Calculated properties

Q: What does r²SCAN give for AlYSr<sub>2</sub>O<sub>5</sub> (P2<sub>1</sub>/c, #14)?
A: The volumetric mass density is 4.68 g/cc, the E<sub>hull</sub> (compound itself excluded from the hull) is 2 meV/atom and the atomization energy per atom is 6.21 eV per atom.

Q: What does r²SCAN give for ZrMnGeN<sub>3</sub> (P-1, #2)?
A: The volumetric mass density is 5.73 g/cc, the E<sub>hull</sub> (compound itself excluded from the hull) is 153 meV/atom and the atomization energy per atom is 5.32 eV per atom.